Simulation summary

Formula & Space group & System & Method & Remark & Result \\
\hline
Mg3CdTe4 & P-43m & B on Te's site, an ordered alloy & DD-RSH-CAM & - & nearest-neighbor B-Cd distance (charge state -2) 2.23 angstrom; distance of the B atom from the lattice site, charge -2 0.07 angstrom \\
gas-phase protolysis Ni(CH2CHCH2)Cp + CH3C(O)OH → Ni(CH3C(O)O)Cp + CH3CHCH2 & - & - & ωB97X-D3(BJ) & - & entropy of reaction at 298 K and 1 bar 38.6 J/(mol K); zero-point energy correction to the reaction enthalpy -5.7 kJ/mol \\
F-43m GaSb host with selenium incorporated at 3.12% of the antimony lattice positions (5.5×10²⁰ cm⁻³) & - & ordered neutral dopants, r2SCAN+rVV10 lattice parameters of the pristine host, spin-orbit coupling neglected & LAK on r2SCAN geometries & not checked against measurements; the Fermi level is uncertain; the sampled k-points may miss some valleys & Fermi level relative to the conduction band minimum 0.402 eV \\
Ga-Zn-O in the amorphous phase (Ga:Zn at. ratio 5:1) & - & O atom (neighbours Ga at 1.82 Å (which has 4 O), Zn at 1.90 Å (4 O), Zn at 1.92 Å (4 O); 2.69 Å from the defect) at an O vacancy holding two H (charge +1; as two H on metals; the missing O was bonded to 2 Ga and 1 Zn; nearest metals Ga at 1.8 Å, Ga at 2.2 Å, Zn at 2.3 Å, Ga at 2.9 Å and Ga at 3.2 Å) & r2SCAN & a learned potential made the glass; the structure isn't a minimum in HSE06; this form is never the stable one in HSE06 & ¹⁷O a$_{iso}$ -20.2 MHz; principal ¹⁷O hyperfine coupling constant of smallest magnitude -9.1 MHz; principal ¹⁷O hyperfine coupling constant of intermediate magnitude -9.3 MHz; principal ¹⁷O HFCC (largest in magnitude) -42.3 MHz \\
amorphous oxide with a metal composition of In:Ga:Zn = 1:1:4 & - & Zn atom (bonded to 5 O; 3.77 Å from the defect) at an O vacancy with one H 3.4 Å away (charge -1; as H on metal; the missing O was bonded to 1 Ga and 2 Zn; the metals nearest to the vacant site are Zn at 1.6 Å, Zn at 1.7 Å, Zn at 2.1 Å, Zn at 2.2 Å and Zn at 3.3 Å) & r2SCAN & such values missed their lab check; a learned potential made the glass; it may ionize in a larger cell; metals trap two of the electrons, and in HSE06 such forms are almost never as stable as charge +1; includes a lasting rearrangement of the glass & ⁶⁷Zn quadrupolar coupling constant C_Q 19.1 MHz; quadrupolar asymmetry parameter η$_{Q}$ 0.31 \\
InN:Se (P6₃mc) with [Se] = 8.9×10²⁰ cm⁻³ (2.78% of N sites) & - & non-SOC calculation, ordered array of neutral impurities, host at its undoped r2SCAN lattice constants & HSE06 on r2SCAN geometries & this method missed its lab check & optical band gap widening of the undoped host with the same number of electrons in the rigid-band model 1.732 eV; optical effective mass for the same electron doping modeled by a rigid Fermi-level shift in the undoped host 0.383 m_e; unscreened plasma frequency ħω_p (rigid-band model of the undoped host, same electron density) 1.79 eV \\
OH-functionalized amorphous InGaZnO$_{4}$ (6.9 groups/nm²) & - & reaction O-SnCl3* + H2O → O-SnCl2(OH)* + HCl (co-reactant's ligand exchange; following O-H* + SnCl4 → O-SnCl3* + HCl; the grafted Sn is bonded to one O and one OH of the surface), cell area 1.16 nm² & HSE06-D3(BJ)//r2SCAN+rVV10 & r2SCAN+rVV10 missed its lab check on barriers; a higher saddle may lie on the way; no saddle was found; one patch of a glass that a learned potential made; other bonds change too & reaction barrier with respect to the adsorbed initial state 1.38 eV \\
a shorted capacitor of polar (Pca21) Hf0.5Zr0.5O2 (001) between Ta-ended TaN(111) electrodes & - & 8 cation planes thick, ordered alloy, rock-salt TaN strained to fit the film, abrupt single-domain model, polarization counted from cubic fluorite, with 1/2 H added for each outermost cation at its top interface & TASK on r2SCAN+rVV10 geometries & not checked against measurements; an electrode reconstructed & ferroelectric modulation of the two-interface mean electron barrier (P↑ minus P↓) -0.47 eV \\
the gas-phase dissociation SeMe(OtBu)⁺ → SeMe⁺ + OtBu & - & - & ωB97M-V//ωB97X-D3(BJ) & not checked against measurements & dissociation energy D_0 3.41 eV \\
vapor-phase ligand metathesis of CuI with TiCl$_{4}$ giving CuCl and TiCl$_{3}$I & - & - & collision-limit rate theory on ωB97M-V//ωB97X-D3(BJ) & not checked against measurements; no saddle was found, and the real rate may be far lower; one step's saddle wasn't found in DFT & log10 of an upper limit on the reaction probability per collision at 100 °C in the high-pressure limit -7.2; log10 of an upper limit on the reaction probability per collision at 200 °C in the high-pressure limit -5.6; log10 of an upper limit on the reaction probability per collision at 300 °C in the high-pressure limit -4.6; log10 of an upper limit on the reaction probability per collision at 400 °C in the high-pressure limit -3.8 \\
RuAl & Pm-3m & random substitution of aluminum by tantalum, 11.8 defects per 100 lattice sites, i.e. 24% of the Al sublattice, static lattice, directionally averaged & LDA + Kubo-Greenwood on PBEsol geometries & - & residual resistivity ρ$_{0}$ 59.0 uOhm cm; residual resistivity per unit defect concentration 5.0 μΩ cm per % of sites \\
threefold-coordinated N with a dangling bond (bonded to two Ga and one Al) near Si$_{3}$N$_{4}$/Al$_{0.25}$Ga$_{0.75}$N interfaces on polar Al$_{0.25}$Ga$_{0.75}$N faces & - & 0.8 Å into the Al0.25Ga0.75N from interface 2, the N face, (000-1), of Al0.25Ga0.75N against Si3N4, total charge 0, reaction: N-H + H′2 → N-H′ + HH′ & HISS & one path at one site in one model; not checked against measurements & E$_{rel}$ of the initial state (ref. charge-neutral passivated site alone and free H$_{2}$) 0.15 eV; ΔE of the final state (reference: passivated site alone at q = 0 and free H$_{2}$) 0.15 eV \\
bilayer of WSiGeN4 (N-Si-N-W-N-Ge-N from the bottom) on WSi2N4 in AbBcBbA CaAbAaC stacking & - & site order bottom to top, uppercase = anion, coherently strained layers & LDA & not checked against measurements & calculated electronic band gap 1.7 eV \\
GaN & - & defect pair of a missing Ga atom and a Mn dopant on a Ga site, charge -2, spin 3/2, about Cs symmetry, nucleus: Ga with 4 N at 1.94 to 1.96 Å, 3.21 Å from the atom with the most spin, mean of 2 alike & PBEsol on HSE06 geometries & may be spin-contaminated; the isotropic part lacks core polarization & A$_{iso}$(⁶⁹Ga) 8.13 MHz; ⁶⁹Ga anisotropic hyperfine parameter b (A∥ = a + 2b) 0.59 MHz \\
Hf$_{0.5}$Zr$_{0.5}$O$_{2}$/SiO$_{2}$ (IL)/Si(001) & - & Si atom (bonded to 4 O at 1.60 to 1.68 Å; 4.1 Å from the defect's centre; 0.9 Å into the amorphous SiO2 from the SiO2/Hf0.5Zr0.5O2 interface nearest the channel's lower face) at interstitial H (charge +1; 1.2 Å into the amorphous SiO2 from the SiO2/Hf0.5Zr0.5O2 interface nearest the channel's lower face) in a stack & HSE06 ΔSCF & atoms' shifts narrowly missed their lab check; one small model of the interface; the frozen core made Si's shifts 12% too large in test molecules; includes this model's interface dipole & Si 2p binding energy shift with respect to the average in the interior of defect-free silicon 4.20 eV \\
bare Cu(100) surface & - & O atom (bonded to 4 Cu of the surface) of reacted N2O (split into N2 (on Cu) and O (on Cu)), at a coverage of 0.99/nm² & PBEsol ΔSCF on r2SCAN+rVV10 geometries & other products may be lower & O 1s BE (vs. E$_{F}$, one-point calibration to experiment) 529.59 eV \\
bare Ir(111) & - & band of the in-plane vibration of H bonded to three Ir (the lower in wavenumber of 2 such; one mode per cell) at the reacting site after the step SiHMe3 → SiMe3* + H*, 1.0 nm² cell & r2SCAN+rVV10 & such values missed their lab check in r2SCAN+rVV10; the product may have lower forms & ω$_{harm}$ 659 1/cm; harmonic band position after H → D exchange 466 1/cm \\
vacant O site near the interface of SiO$_{2}$ on both polar faces of GaN & - & 1.1 Å into the amorphous SiO2 from interface 2, the N face, (000-1), of GaN against SiO2, total charge 0, reaction: Si-Si + H2O → Si-OH + H-Si & r2SCAN + transition-state theory with a kT/h prefactor & one path at one site in one model; an end point may not be fully relaxed; not checked against measurements & common logarithm of the forward rate coefficient in s⁻¹, with zero-point correction, at 125 °C -10.4; common logarithm of the forward rate coefficient in s⁻¹, with zero-point correction, at 400 °C -0.6 \\
2D PbSnSeTe sheet with the SnS prototype structure, Sn and Te on the upper face and Pb and Se on the lower face & - & zero polar displacement, variable-cell relaxed & r2SCAN & not checked against measurements & E − E$_{polar}$ 6.54 meV per 4-atom cell \\
4H-SiC & - & defect pair of a Sc dopant on a Si site and a Sc dopant on a Si site, on two quasi-cubic Si lattice sites, total spin moment 0 μB in the 0 charge state and 1 μB in the -1 charge state, a metastable rather than ground state in the -1 charge state & DD-r2SCAN & the spin is unsure; may be a broken-symmetry spin state; from an extrapolated curve; such barriers missed their lab check, and real ones can be far lower & ΔE$_{b}$ for hole capture, q = -1 (classical, from potential energy curves along the configuration coordinate) 0.11 eV \\
reactant adduct in the vapor-phase ligand-exchange step TaBr$_{5}$ + SiH$_{2}$I$_{2}$ → TaBr$_{4}$I + SiH$_{2}$BrI & - & singlet state & ωB97X-D3(BJ) & - & Si-Br internuclear distance for the bond formed in going from reactants to products 3.36 angstrom; Mayer bond order of the Si–Br bond formed in the reaction 0.06 \\
amorphous In-Zn oxide (In:Zn = 1:5) & - & O atom (bonded to 4 Zn; 3.28 Å from the defect) at an O vacancy holding one H (charge +1; as H on metal; the missing O was bonded to 1 In and 3 Zn; nearest metals In at 2.0 Å, Zn at 2.1 Å, Zn at 2.3 Å, Zn at 3.1 Å and Zn at 3.2 Å) & r2SCAN & such values missed their lab check; a learned potential made the glass & electric quadrupole coupling constant C_Q of the O-17 nucleus 4.37 MHz; quadrupolar asymmetry parameter η$_{Q}$ 0.30 \\
Si(001)–HfO$_{2}$ interface & - & added O atom (bonded to 1 H at 0.99 Å and 1 Si at 1.64 Å with an angle of 115°; 0.8 Å into the amorphous HfO2 from the interface) at a Si dangling bond (backed by three Si) with added OH (charge 0; 0.5 Å into the amorphous HfO2 from the interface) in a stack & PBEsol ΔSCF on HSE06 geometries & atoms' shifts narrowly missed their lab check; one small model of the interface & O 1s core-electron binding energy shift (ΔCEBE), zeroed at the interior average of the amorphous HfO$_{2}$ film without the defect 0.62 eV; initial-state contribution to the O 1s core-level shift relative to the mean line position inside defect-free amorphous HfO$_{2}$ 0.22 eV; O 1s binding energy shift arising from final-state effects, relative to the average line inside the amorphous HfO$_{2}$ in the absence of the defect 0.40 eV \\
the aqueous cleavage of the Si-Si bond of SiH2-Si on an edge of a ten-atom cage cut from silicon and capped with H, as on a (100) face (a cluster model of silicon) by F⁻ with NH4⁺ & - & 3 further explicit waters, etchant at 1 mol/L, its parts already together, associative path & r2SCAN-D4/SMD//B3LYP-D4 & this method missed its lab check & reactant-complex free energy at 25 °C, referenced to the free reactants 28.4 kJ/mol; first transition-state free energy referenced to the reactants at infinite separation (silicon–fluorine bond formation, 25 °C) 59.8 kJ/mol; G(first intermediate, adduct) − G(separated reactants) at 25 °C 54.5 kJ/mol; Gibbs free energy ΔG at 25 °C of the second transition state, in which the Si–Si bond breaks, referenced to infinitely separated reactants 99.2 kJ/mol; ΔG(separated reactants → Int2) at 25 °C, with the bond cleaved and a new substituent on the central atom 80.8 kJ/mol; free energy of the third transition state (Si–O bond forming, hydrogen transfer) with respect to the isolated reactants at 25 °C 92.0 kJ/mol \\